Crystal & Space group & System & Method & Remark & Result \\
\hline
α-cristobalite SiO$_{2}$(101) surface with 4.9 single silanol groups per nm² & - & band of the Si-O stretch of OH bonded to Si (mixed with the bend of OH bonded to Si; the lower in wavenumber of 2 such; one mode per cell) at the reacting site after the step O-HfCl3* + H2O → O-HfCl2(OH)* + HCl (earlier: HfCl4 binds at O-H and loses Cl as HCl), computational cell 1.6 nm² in area & rev-vdW-DF2 & such values missed their lab check in r2SCAN+rVV10; the product may have lower forms & harmonic normal-mode frequency 905 cm-1 \\
ZnSe (F-43m) at 6.25% Br occupancy of the Se site (1.4×10²¹ Br atoms per cm³) & - & neutral dopants arranged periodically, fixed undoped r2SCAN cell, without spin-orbit interaction & LAK on r²SCAN geometries & not checked against measurements; the sampled k-points may miss some valleys & E$_{F}$ − E$_{C}$ 1.227 eV \\
o-HfO$_{2}$ & Pca2$_{1}$, #29 & hydrogen interstitial defect neighboring aluminum on the hafnium site, charge +1, spin 1/2, about C1 symmetry, nucleus: H with 1 O at 0.98 Å and 1 Hf at 2.45 Å, part of the defect, 3.33 Å from the atom with the most spin & PBEsol on HSE06 geometries & a lower, rearranged state exists; the electron may be partly the host's own & isotropic ¹H HFCC a$_{iso}$ 0.17 MHz; electron–nuclear dipolar coupling A$_{dip}$ of ¹H (A∥ = A$_{iso}$ + 2A_dip) 1.92 MHz; N↑ − N↓ in the atom's Voronoi cell 0.002 electrons \\
aluminum nitride AlN & - & zinc on the aluminum site, S = 1/2 center, net charge 0, symmetry ~C3v & PBEsol on HSE06 geometries & - & spin population summed over all Al atoms 0.02 electrons; spin population summed over all N atoms 0.92 electrons; spin population summed over all Zn atoms 0.06 electrons \\
InGaZnO4 (R3m) with Sb on 11.1% of the Ga sites (1.4×10²¹ cm⁻³) & - & crystal with Ga and Zn in separate layers, periodic array of neutral dopants, at the undoped r2SCAN lattice, site symmetry m, no spin-orbit coupling & HSE06 on r²SCAN geometries & not checked against measurements; another form is close in energy, and other methods may prefer it & doped-to-undoped conduction band velocity ratio at the filling level for one electron per dopant, corrected for supercell band folding 0.92; unfolded conduction-band spectral weight at the Fermi level expected for one electron per dopant 74 %; Sb character of the conduction band at the Fermi level corresponding to one electron per dopant 5.3 %; conduction-band character from the original atom on the dopant site before substitution, at the one-electron-per-dopant Fermi level 1.8 % \\
H transfer from adsorbed CH$_{3}$CH$_{2}$OH to the surface, leaving adsorbed CH$_{2}$CH$_{2}$OH, on Ir(111) already bearing 1.9 MeCp ligands per square nanometer & - & slab area 1.61 × 10⁻¹⁴ cm² per cell & harmonic transition-state theory on rev-vdW-DF2 & this method missed its lab check on clean surfaces' barriers & lg(k$_{fwd}$/s⁻¹) at 200 °C 4.2; lg(k$_{fwd}$/s⁻¹) at 300 °C 5.5; lg(k$_{fwd}$/s⁻¹) at 400 °C 6.4; base-10 logarithm of the per-site reverse rate constant in s⁻¹ at 300 °C and unit coverages 5.1 \\
SiC & P6$_{3}$mc, #186 & wurtzite, (0001)[2$\bar{1}$$\bar{1}$0] shear, all other stress components relaxed & DFT (PBEsol) & - & shear stress (true) at 1.4% applied shear strain 2.10 GPa; shear stress (true) at 3.5% applied shear strain 5.22 GPa; shear stress (true) at 7% applied shear strain 10.3 GPa; shear stress (true) at 10.5% applied shear strain 15.0 GPa; shear stress (true) at 14% applied shear strain 19.4 GPa; shear stress (true) at 17.5% applied shear strain 23.2 GPa \\
reaction MoH2Cp2* → MoH2(cyclo[CCHCHCHCH])(Cp)* + H* on Mo(110) precovered with 4.6 H per nm² & - & slab area 1.75 × 10⁻¹⁴ cm² per cell & RPBE//rev-vdW-DF2 & an adsorbate's ring lies on the surface, and has nearly left its metal & activation energy from the adsorbed reactant 0.99 eV \\
first intermediate in the aqueous cleavage of the Si-N bond of Si(OSi(OH)3)(OH)2-NHSiH3 (a cluster model of nitride with silica on it) by water (helped by NH3) & - & 3 further explicit waters, etchant at 1 mol/L, associative path; at this point: adduct & B3LYP-D4/C-PCM & - & Si–N_LG distance (LG: leaving group) 1.741 angstrom \\
the aqueous cleavage of the Si-N bond of Si(NH2)3-NH2 (a cluster model of silicon nitride) by NH3 & - & 3 further explicit waters, etchant at 1 mol/L, associative path & B3LYP-D4/C-PCM & this method missed its lab check; ωB97M-V's Si-N barriers are far below those from measured etch rates & free energy difference at 25 °C between the two points that fix the ωB97M-V barrier (upper minus lower) 74.2 kJ/mol \\
a parallel bilayer of H-WTe2 on PtS2 midway between AbC AbA and AbC BcB stacking & - & sites lettered from the bottom, anions in capitals, strained to a common lattice & rev-vdW-DF2 & not checked against measurements; sensitive to the choice of valence shells & energy relative to AbC AbA stacking 13.92 meV per unit cell; van der Waals gap (distance between facing atomic planes) 3.267 angstrom \\
Ru & P63/mmc & F-H pair (F off-centre on a vacant Ru site and interstitial H), 96-site supercell & DFT (r2SCAN) & not checked against measurements; may include binding to the vacancy beside F; the interaction reaches far, so further shells and periodic images may matter & E$_{bind}$ for the most energetically favourable geometry found (positive if bound) 0.480 eV \\
complex of one nitrogen vacancy and 2 hydrogen atoms near the interface of Si$_{3}$N$_{4}$ on the polar surfaces of GaN & - & interface 1 between GaN (Ga face, (0001)) and amorphous Si$_{3}$N$_{4}$, 5.1 Å into the Si$_{3}$N$_{4}$ & hybrid DFT (HSE06) & one site in one model; shallow levels aren't counted; the passivant doesn't stay bonded at the defect; includes a wider rearrangement of the stack & most stable defect charge state with the Fermi energy at the valence-band maximum of GaN 3 e; most stable defect charge when the Fermi energy is at the bottom of the GaN conduction band 1 e \\
Si2=N• dangling bond near the Si$_{3}$N$_{4}$/polar Al$_{0.25}$Ga$_{0.75}$N interfaces & - & 2.4 Å into the amorphous Si3N4 from interface 2, the N face, (000-1), of Al0.25Ga0.75N against Si3N4, total charge 0, reaction: N-H + H′2 → N-H′ + HH′ & r²SCAN+rVV10 & one path at one site in one model; an end point may not be fully relaxed; more than one step, with one saddle converged; the path dips below its end; not checked against measurements & reverse barrier 1.18 eV \\
amorphous InGaZnO$_{4}$ with a surface OH density of 6.9 nm⁻² & - & band of the O-H stretch of hydrogen-bonded OH bonded to Ga and In (one mode per cell) at the reacting site after the step O-H* + TiCl4 → O-TiCl3* + HCl, computational cell 1.2 nm² in area & r²SCAN+rVV10 & such values missed their lab check in r2SCAN+rVV10; one small patch, and a learned potential made the glass; the product may have lower forms & harmonic normal-mode frequency 3585 cm-1; harmonic wavenumber with deuterium substituted for hydrogen 2610 cm-1 \\
adsorbed H atom on the Al-terminated Al$_{3}$Ti(110) surface precovered with 8.6 CH$_{3}$/nm² & - & slab area 1.4 × 10⁻¹⁴ cm² per cell & rev-vdW-DF2 & the surface itself rearranges; the layer rearranges into a lower form than its reference; the layer is metastable & change in surface work function after adsorption -0.02 eV; highest harmonic wavenumber of the adsorbate 1408 cm-1 \\